Q: What does r²SCAN+rVV10 give for AlTaCl<sub>8</sub> (Cmcm)?
A: The heat of formation is -1.71 eV/atom.

Q: What does r2SCAN meta-GGA give for Ag<sub>2</sub>H<sub>2</sub>P<sub>2</sub>O<sub>7</sub> (Fddd)?
A: The a-axis electron effective mass is 0.48 m_0, the effective mass of electrons along the crystallographic c axis is 0.51 m_0 and the electron effective mass along b is 0.53 m_0.

Q: What does r²SCAN+rVV10 shifted to the HSE06 gap give for Sr<sub>5</sub>Al<sub>2</sub>Sb<sub>6</sub> (Pnma)?
A: The index of refraction along a at a wavelength of 589 nm is 4.12, the refractive index along the b axis at 589 nm is 3.84 and the index of refraction for c-polarized light (589 nm) is 4.60.

Task: estimate the r2SCAN meta-GGA result for CrNi2Pd6 (C2/m).
Answer: local magnetic moment on Cr 3.14 μB and local magnetic moment on Ni -1.09 μB

Q: What does r2SCAN meta-GGA give for Fe<sub>4</sub>Pd<sub>15</sub>Sb (P4/mmm)?
A: The Sb 5p electron count per atom (filled states) is 3.1 and the antimony 5p band centre (filled states only, Fermi level at zero) is -4.92 eV.

Q: What does r2SCAN meta-GGA give for Ce3BeCrS7 (P63)?
A: The ab-plane effective electron mass is 13 m_0 and the effective mass of electrons along the crystallographic c axis is 2.3 m_0.

Task: estimate the r2SCAN meta-GGA result for Sc<sub>2</sub>Pd<sub>8</sub>Te (P4/mmm).
Answer: imaginary part of the dielectric constant due to interband transitions at 0.5 eV 11, imaginary part of the dielectric constant due to interband transitions at 0.75 eV 12, imaginary part of the dielectric constant due to interband transitions at 1 eV 27, imaginary part of the dielectric constant due to interband transitions at 1.25 eV 47, imaginary part of the dielectric constant due to interband transitions at 1.5 eV 38 and imaginary part of the dielectric constant due to interband transitions at 2 eV 31

Q: What does r2SCAN meta-GGA give for Co13Pt3 (P-6m2)?
A: The density of states at the Fermi level with spin-orbit coupling is 0.83 per eV per atom and the cohesive energy with SOC is 4.77 eV/atom.